Formula	Symmetry	System	Theory	Remark	Top optical phonon [cm⁻¹]
Y2O2Se	P-3m1	+2% uniaxial strain along [0001], other dimensions held	GGA-PBE	without LO-TO splitting	435
ordered W0.5Mo0.5Se2	P-6m2	-	LDA	without LO-TO splitting	355